Calculated properties

| Formula | Symmetry | Case | Theory | Remark | Result |
|---|---|---|---|---|---|
| the reaction Ru(C2H5)Cp(CO)2* + O* → Ru(CH3CH)Cp(CO)2* + OH* on Ru(10-11) | - | - | r²SCAN+rVV10//rev-vdW-DF2 | this method puts whole depositions too far uphill | reaction energy with each species adsorbed separately -0.82 eV |
| polar orthorhombic (Pca21) ZrO2 with Ga on 6.25% of the cation sites, Sc on 6.25% of the cation sites and compensating vacancies on 3.12% of the O sites | - | stress-free, one quasi-random Zr28Ga2Sc2O62 cell, single domain, axis 1 the long one and 3 along the polarization as counted from fluorite | PBEsol | not checked against measurements; the polar phase is strongly distorted; uncertain, as one strain is very soft | piezoelectric charge constant d31 0.8 pm/V; piezoelectric charge constant d32 -8.0 pm/V; piezoelectric charge constant d15 -2.5 pm/V; piezoelectric charge constant d24 18.5 pm/V |
| bare (0001) surface of α-Al2O3 | - | W atom (bonded to 6 C) of intact adsorbed W(CO)6, adsorbate coverage of 0.73 per nm² | r²SCAN on r²SCAN+rVV10 geometries | - | Bader atomic charge q(W) in the electronic ground state 1.59 e |
| the gas-phase dissociative ionization e⁻ + WClBr2 → WClBr⁺ + Br + 2 e⁻ | - | - | CCSD(T)//ωB97X-D3(BJ) | not checked against measurements | thermochemical threshold Eth(0 K) 11.65 eV |
| reaction Ta((CH3)3CN)(N(CH3)2)(NH)* → Ta((CH3)3CN)(NH)* + N(CH3)2* on N-terminated ε-TaN(10-11) | - | - | rev-vdW-DF2 | this method puts whole depositions too far uphill | reaction energy with each species adsorbed separately 0.30 eV |
| amorphous Ga2O3 | - | Ga atom (neighbours O at 1.85, 1.85 and 1.89 Å; nearest metal Ga at 2.82 Å; 1.41 Å from the defect) with the most spin in its sphere at an O vacancy holding one H (charge 0; as H on metal; the missing O was bonded to 3 Ga; nearest metals Ga at 1.4 Å, Ga at 1.8 Å, Ga at 2.6 Å, Ga at 3.4 Å and Ga at 3.5 Å) | HSE06 on r²SCAN geometries | not checked against measurements; a learned potential made the glass; this method's Ga and In couplings were 30 to 70% too small in two measured radicals; the isotropic part lacks core polarization; this form is never the stable one in HSE06 | ⁶⁹Ga isotropic HFC constant 2190 MHz; smallest-magnitude principal value of the ⁶⁹Ga hyperfine tensor 2117 MHz; principal ⁶⁹Ga HFCC (middle in magnitude) 2122 MHz; principal ⁶⁹Ga HFCC (largest in magnitude) 2332 MHz |
| Ru2Si | Pnma | interstitial Si | r²SCAN + defect scattering theory | not checked against measurements; a host atom left its site as it relaxed; may depend on the cell's size | direction-averaged residual resistivity per atomic percent in the dilute limit 80.4 μΩ cm per at.%; dilute-limit defect resistivity per at.% for current along a 104 μΩ cm per at.%; dρ_0,b/dc (c → 0) 47.4 μΩ cm per at.%; c-axis residual resistivity per atomic percent in the dilute limit 89.5 μΩ cm per at.% |
| 4H-silicon carbide | - | C interstitial neighboring a C interstitial, 4H polytype, charge +1, spin 1/2, about Cs symmetry, nucleus: C with 4 Si at 1.80 to 1.90 Å, 2.8 Å from the atom with the most spin, mean of 2 alike | r²SCAN on HSE06 geometries | - | site spin magnetisation (Voronoi-cell integration) 0.064 electrons |
| otherwise H-passivated (110) surface of Si | - | band of the rock of CH3 bonded to Si (mixed with the wag of SiH2 bonded to C and Si; Si-C stretch of CH3 bonded to Si; the lower in wavenumber of 2 such; one mode per cell) at the reacting site before the step SiH2CH3* → SiH* + CH4(g) (at two bonded surface atoms (Si-SiH2CH3 and Si-H)), 1.3 nm² supercell | PBEsol | - | harmonic frequency ω 639 1/cm |
| a-InGaZnO (In:Ga:Zn = 1:1:2) | - | Zn atom (neighbours O at 1.97, 1.97 and 1.99 Å; H at 1.65 Å; nearest metal Zn at 2.78 Å; 1.65 Å from the defect) at an O vacancy holding one H (charge -1; as H on metal; the missing O was bonded to 1 In, 1 Ga and 2 Zn; nearest metals Zn at 1.9 Å, Zn at 1.9 Å, In at 2.5 Å, Ga at 2.9 Å and In at 3.4 Å) | HSE06 on r²SCAN geometries | such values missed their lab check; a learned potential made the glass; it may ionize in a larger cell; metals trap two of the electrons, and in HSE06 such forms are almost never as stable as charge +1; includes a lasting rearrangement of the glass | ⁶⁷Zn NQCC (C_Q) 25.0 MHz; asymmetry parameter η of the electric field gradient tensor 0.03 |
| MoO2Cl2* → MoOCl2* + O* on the Mo/Si-terminated (110) surface of tetragonal MoSi2 | - | - | optB88-vdW//rev-vdW-DF2 | the same calculation in rev-vdW-DF2 missed its lab check; it probably has a faster way to split | barrier height from the adsorbed reactant to the transition state 0.41 eV; transition-state level on the energy profile, with the gas-phase reactant as zero -3.33 eV |
| a-SiO2 slab with 4.1 surface OH per nm² | - | reaction [C4H9O3P]H* + Hf(NMe2)4 → [C4H9O3P]Hf(NMe2)3* + HNMe2 (Hf(NMe2)4 = tetrakis(dimethylamido)hafnium) at a full inhibitor layer of butylphosphonic acid (bound by BuPO3H2 + OH* → PC4H10O3* + H2O; 3.4 per nm²), less one molecule per cell,, 1.45 nm² slab cell, gas phase at 10 Pa | transition-state theory on HSE06-D3(BJ)//r²SCAN+rVV10 | not checked against measurements; an upper limit; one patch of a glass that a learned potential made; the slab has a lower form; with estimated vibrations | log10 of the fraction of impinging molecules that react at 250 °C 0.0 |
| ScRhSi | Pnma, #62 | geometry optimized at the r²SCAN level, axis convention b < a < c | r²SCAN+SOC | - | average Fermi velocity 3.67 ×10⁵ m/s |
| an isolated pair of neutral V and Co atoms | - | lowest electronic state found, head-on collision, by centre-of-mass energy | scalar-relativistic MP2 | not checked against measurements; less sure, as one determinant describes the pair poorly; far from CCSD(T), as second order isn't enough | classical turning point at 1 eV 1.308 angstrom; classical turning point at 3 eV 1.277 angstrom |
| bare Cu(111) slab | - | reaction [C6H5S]* + HfCl4 → Cl* + [C6H5S]HfCl3 at a full inhibitor layer of benzenethiol (bound by PhSH → C6H5S* + ½ H2; 5.4 per nm²), 1.48 nm² slab cell, gas phase at 10 Pa | transition-state theory on r²SCAN+rVV10 | not checked against measurements; a higher saddle may lie on the way; an inhibitor lifts off the surface, over an unknown barrier; from a constrained structure, not a true saddle; with estimated vibrations | Arrhenius activation energy of the reaction from the adsorbed state at 250 °C 1.26 eV; log10 of the pre-exponential factor for the reaction from the adsorbed state in s⁻¹ at 250 °C 12.7; log10 of the surface reaction rate constant relative to the adsorbed state, k in s⁻¹, T = 250 °C 0.6; decadic logarithm of the reverse reaction rate constant, k in s⁻¹, at 250 °C 7.6; log10 of the fraction of impinging molecules that react at 250 °C -13.7 |
| CCHCHCHCHCC* on Mo(110) | - | - | rev-vdW-DF2 | this method missed its lab check | reaction energy of formation from gaseous CH4 and gaseous H2 5.32 eV |
| aluminum (Al) | Fm-3m, #225 | suspended (110)-oriented film, 1.83 nm in thickness,, 13 monolayers | r²SCAN | not checked against measurements | excess energy with respect to bulk at 0 K 0.121 eV atom⁻¹; energy relative to bulk, normalised to the nominal surface area (T = 0 K) 1.12 J/m² |
| wet-etch step in which aqueous F⁻ breaks the Si-O bond of the SiO2 cluster model Si(OH)3-OSi(OH)3 | - | 1 M etchant, 3 more waters treated explicitly, associative channel | DLPNO-CCSD(T)/CBS//B3LYP-D4 plus ωB97M-V/SMD solvation | this method missed its lab check | Gibbs free energy of the reactant complex relative to the separated reactants at 25 °C -0.2 kJ mol⁻¹; Gibbs free energy of the first transition state (Si-F bond formation) relative to the separated reactants at 25 °C 27.8 kJ mol⁻¹; ΔGIM relative to the sum of the isolated reactants (adduct intermediate, T = 25 °C) 10.5 kJ mol⁻¹; ΔG‡(TS2) with respect to the separated reactants for Si–O bond scission at 25 °C 52.6 kJ mol⁻¹; ΔG of the product complex vs. separated reactants (25 °C) 24.7 kJ mol⁻¹ |
| unmodified cobalt (0001) | - | ordered monolayer of the carboxylic acid C3H6O2 (R-COOH → RCOO* + ½ H2, R = ethyl), grafting density 4.76 molecules/nm², 1 per simulation cell | rev-vdW-DF2 | not checked against measurements | energy change per molecule on reaction of the gas with the uncoated surface (negative if energy is released) -1.18 eV; energy change per unit area on reaction of the gas with the uncoated surface (negative if energy is released) -5.6 eV/nm²; φ (uncoated substrate) 5.23 eV |
| gas-phase dissociation AlMe2(AsH3)⁺ → AlMe(AsH3) + CH3⁺ | - | - | ωB97M-V//ωB97X-D3(BJ) | not checked against measurements | dissociation energy at 0 K 6.53 eV |
| zirconium (Zr) | P6_3/mmc, #194 | H hopping between interstitial positions, without tunneling correction, along the fastest diffusion direction, weak anisotropy, p(H2) = 1 bar, dilute-solution approximation, compound formation ignored | PBEsol + harmonic transition-state theory on rescaled r²SCAN geometries and vibrations | the same calculation in r2SCAN missed its lab check on activation energies; beyond the dilute limit, so only a formal value | log₁₀[Φ/(atoms m⁻¹ s⁻¹)] at 100 °C 20.8; log₁₀[Φ/(atoms m⁻¹ s⁻¹)] at 400 °C 20.2; log₁₀[Φ/(atoms m⁻¹ s⁻¹)] at 800 °C 19.9 |
| 2H-phase MoSe2 (P63/mmc) with 3.12% Re-for-Mo substitution (dopant concentration 5.0×10²⁰ cm⁻³) | - | layered bulk, neutral dopants in a periodic supercell, undoped r2SCAN+rVV10 lattice parameters, without SOC | r²SCAN on r²SCAN+rVV10 geometries | not checked against measurements | band-unfolding weight on the Fermi surface 74 %; Re character of the band at the Fermi surface 12 %; contribution of the replaced host atom to the band at the Fermi surface before doping 2.4 % |
| solid-to-gas transition of In2I6 | - | molecular solid, space group: P21/c, formula units per primitive cell: 2, packing: hypothetical, from the Ga analog | PBE0-D4//rev-vdW-DF2 | the same calculation in rev-vdW-DF2 missed its lab check on differences between like compounds; the real compound may be bridged, and far less volatile | static sublimation energy without vibrational contributions 157.4 kJ mol⁻¹; enthalpy of sublimation at 298 K 152.4 kJ mol⁻¹; static sublimation energy (D4 dispersion term only) 164.2 kJ mol⁻¹ |
| monoclinic hafnium oxide | P2_1/c, #14 | H in an interstitial position neighboring N in an interstitial position, M_tot = 1 μ_B at q = +1, M_tot = 0 μ_B at q = 0, metastable state at q = 0 | HISS | one charge is never the lowest (negative U); the host also self-traps holes; such values missed their lab check | emission FWHM at 0 K for hole capture in charge state 0 0.59 eV |